DFT results

crystal; case; functional; remark; result
transfer of one hydrogen atom from CH3OH* to the surface, leaving CH3O*, on Ru(0001) initially covered with 1.3 EtCp groups/nm²; 1.59 nm² cell; optB88-vdW//rev-vdW-DF2; the same calculation in rev-vdW-DF2 missed its lab check on clean surfaces' barriers; "activation energy (Ea) relative to the adsorbed reactant state 0.58 eV; reverse activation barrier from the separately adsorbed products 1.18 eV"
the reaction cyclo[C(CH2CH3)(SiCl)CHCHCHCH]* → cyclo[C(CH2CH3)(Si)CHCHCHCH]* + Cl* on Ru/Si-terminated CsCl-type RuSi(110); -; RPBE//rev-vdW-DF2; -; activation energy (Ea) relative to the adsorbed reactant state 0.87 eV
Al(CH2CHCH2)I(a) → Al(CH2CHCH2)(a) + I(a) on CoAl(110)-Al/Co; -; rev-vdW-DF2; this method missed its lab check; activation energy (Ea) relative to the adsorbed reactant state 0.08 eV
decomposition of adsorbed Ni(CH3C(O)CHC(CH2)O) to an adsorbed Ni atom and adsorbed CH3C(O)CHC(CH2)O on the Si-terminated (111) surface of NiSi2; -; r2SCAN+rVV10//rev-vdW-DF2; "the same calculation in rev-vdW-DF2 missed its lab check; the saddle has no imaginary mode on a rigid slab; the surface itself rearranges; the barrier may be too low, as DFT didn't follow the whole path; an earlier saddle may be higher"; activation energy (Ea) relative to the adsorbed reactant state 1.01 eV
the reaction Rh(C2H5)F* → RhF* + C2H5* on Al/Rh-terminated RhAl(110); -; RPBE//rev-vdW-DF2; further bonds break past the saddle; activation energy (Ea) relative to the adsorbed reactant state 0.85 eV
CNH2* → CNH* + H* on Co(0001); -; optB88-vdW//rev-vdW-DF2; the same calculation in rev-vdW-DF2 missed its lab check; activation energy (Ea) relative to the adsorbed reactant state 1.25 eV
cleavage of boron from surface-bound BBB, with B2 and B both staying adsorbed, on NbSi2(10-12) terminated by silicon; -; RPBE//rev-vdW-DF2; "the surface itself rearranges; the saddle has no imaginary mode on a rigid slab"; activation energy (Ea) relative to the adsorbed reactant state 0.44 eV
dissociation step Al(CH3CH(CH2)CH3)3I(ad) → Al(CH3CH(CH2)CH3)3(ad) + I(ad) on the Al/Sc-terminated Al3Sc(111) slab; -; optB88-vdW//rev-vdW-DF2; "the same calculation in rev-vdW-DF2 missed its lab check; an adsorbate has partly split"; activation energy (Ea) relative to the adsorbed reactant state 0.19 eV
POF3* → PF3* + O* on Rh(211); -; optB88-vdW//rev-vdW-DF2; the same calculation in rev-vdW-DF2 missed its lab check; "activation energy (Ea) relative to the adsorbed reactant state 0.06 eV; ETS relative to the gas-phase reactant -0.84 eV"
dissociation of SiH2OC(CH3)(CHC(CH3)(O))* into acac* and SiH2* on Si-terminated PtSi(011) (b < a < c setting); acac: acetylacetonate; RPBE//rev-vdW-DF2; a much lower path may exist; activation energy (Ea) relative to the adsorbed reactant state 1.05 eV
OH* dissociation to H* and O* on the Si-terminated (112) surface of tetragonal WSi2; -; r2SCAN+rVV10//rev-vdW-DF2; "the same calculation in rev-vdW-DF2 missed its lab check; the surface itself rearranges"; activation energy (Ea) relative to the adsorbed reactant state 1.56 eV
NO* + * → N* + O* on Al-terminated θ-CuAl2(001), with * a surface site; -; rev-vdW-DF2; "this method missed its lab check; the saddle has no imaginary mode on a rigid slab; the surface itself rearranges"; activation energy (Ea) relative to the adsorbed reactant state 0.15 eV
SiH3N(CH3)2(ads) → N(CH3)2(ads) + SiH3(ads) on W(110); -; rev-vdW-DF2; "this method missed its lab check; it probably has a faster way to split"; "activation energy (Ea) relative to the adsorbed reactant state 0.47 eV; ETS relative to the gas-phase reactant -2.81 eV"
CH3C(C)CH2* → CH3C(C)CH* + H* on Mo(110); -; rev-vdW-DF2; this method missed its lab check; activation energy (Ea) relative to the adsorbed reactant state 0.45 eV
CF3C(O)O* → CF2C(O)O* + F* on Ir(111); -; rev-vdW-DF2; "this method missed its lab check; the barrier may be too low, as DFT didn't follow the whole path"; activation energy (Ea) relative to the adsorbed reactant state 1.44 eV
*SiHN(CH3)2 → *N(CH3)2 + *SiH on the Si-terminated (112) facet of tetragonal-phase MoSi2; -; r2SCAN+rVV10//rev-vdW-DF2; "the same calculation in rev-vdW-DF2 missed its lab check; the surface itself rearranges"; activation energy (Ea) relative to the adsorbed reactant state 0.10 eV
the reaction CH3C* → CH3* + C* on Si/Ti-terminated C54-TiSi2(131) (axes a < b < c); -; RPBE//rev-vdW-DF2; the surface itself rearranges; activation energy (Ea) relative to the adsorbed reactant state 1.52 eV
CH3OH(ads) → CH3(ads) + OH(ads) on Ni(111); -; r2SCAN+rVV10//rev-vdW-DF2; the same calculation in rev-vdW-DF2 missed its lab check; "activation energy (Ea) relative to the adsorbed reactant state 1.74 eV; ETS relative to the gas-phase reactant 0.99 eV"
cleavage of one H atom from adsorbed CH2CCHC(CH2)O to form CH2C(O)CHCCH* and H* on the Sc/Si termination of ScSi(010) (axes chosen so that c < a < b); -; r2SCAN+rVV10//rev-vdW-DF2; the same calculation in rev-vdW-DF2 missed its lab check; activation energy (Ea) relative to the adsorbed reactant state 1.20 eV
CH3CHCH2(a) → CH3CHCH(a) + H(a) on CoSi(100)-Co/Si; -; RPBE//rev-vdW-DF2; -; "activation energy (Ea) relative to the adsorbed reactant state 1.04 eV; ETS relative to the gas-phase reactant 0.56 eV"
the reaction Ti(HN(CH3)2)N* → TiN* + HN(CH3)2* on N/Ti-terminated TiN(100); -; RPBE//rev-vdW-DF2; -; activation energy (Ea) relative to the adsorbed reactant state 1.10 eV
elementary step COH* → OH* + C* on Mo5Si3(110) with Si termination; -; optB88-vdW//rev-vdW-DF2; the same calculation in rev-vdW-DF2 missed its lab check; activation energy (Ea) relative to the adsorbed reactant state 1.18 eV
CH3CHNCH3(a) → CH3CNCH3(a) + H(a) on NiAl(110)-Al/Ni; -; optB88-vdW//rev-vdW-DF2; the same calculation in rev-vdW-DF2 missed its lab check; "activation energy (Ea) relative to the adsorbed reactant state 0.62 eV; ETS relative to the gas-phase reactant -0.42 eV"
the reaction Al(CH3CH(CH3)O)(N(CH3)2)* → Al(N(CH3)2)* + CH3CH(CH3)O* on Al-terminated Al3Ti(110); -; RPBE//rev-vdW-DF2; -; activation energy (Ea) relative to the adsorbed reactant state 1.08 eV
CCN* → CN* + C* on Al/Ir-terminated IrAl(110); -; RPBE//rev-vdW-DF2; the surface itself rearranges; activation energy (Ea) relative to the adsorbed reactant state 1.48 eV
the reaction HfHNCl* → HfHN* + Cl* on Hf/N-terminated HfN(100); -; rev-vdW-DF2; "this method missed its lab check; the program warned about an electronic state"; activation energy (Ea) relative to the adsorbed reactant state 0.86 eV
surface reaction SiHN(CH3)2_ads → N(CH3)2_ads + SiH_ads on CoSi2(111), Si termination; -; r2SCAN+rVV10//rev-vdW-DF2; the same calculation in rev-vdW-DF2 missed its lab check; activation energy (Ea) relative to the adsorbed reactant state 0.44 eV
the reaction MoO(HCl)N* → MoON* + HCl* on Mo/N-terminated β-Mo2N(001); -; optB88-vdW//rev-vdW-DF2; the same calculation in rev-vdW-DF2 missed its lab check; activation energy (Ea) relative to the adsorbed reactant state 0.52 eV
cleavage of hydrogen from surface-bound CH2CNH, with CH2CN and H both staying adsorbed, on TaSi2(10-12) terminated by silicon; -; rev-vdW-DF2; this method missed its lab check; "activation energy (Ea) relative to the adsorbed reactant state 1.26 eV; ETS relative to the gas-phase reactant -1.24 eV"
Al(N(CH3)2)Br(ad) → AlBr(ad) + N(CH3)2(ad) (γ-TiAl(110) slab, Al termination); -; rev-vdW-DF2; this method missed its lab check; activation energy (Ea) relative to the adsorbed reactant state 0.92 eV